Computed values

SrCaLaBiO₆ (Pc, No. 7) by DFT-r2SCAN -> magnetic moment per atom 0.0 μ_B/atom
manganese iron germanide MnFe₂Ge₂ (Pmma, No. 51) by DFT-r2SCAN -> magnetic moment per atom 0.0 μ_B/atom